Calculated properties

low-density amorphous InGaZnO$_4$ (5.24 g/cm³), H atom (neighbours Ga at 1.69 Å (which has 4 O), Ga at 1.85 Å (4 O); nearest O at 2.60 and 2.79 Å) at an O vacancy holding two H (charge +2; as one H on metal and a hydroxyl; the missing O was bonded to 2 Ga and 1 Zn; nearest metals Ga at 1.9 Å, Ga at 1.9 Å, Zn at 2.6 Å, In at 3.6 Å and Ga at 3.8 Å) | r2SCAN meta-GGA (remark: such values missed their lab check, which had only other elements; a learned potential made the glass) | ²H C_Q 0.073 MHz | quadrupolar asymmetry 0.10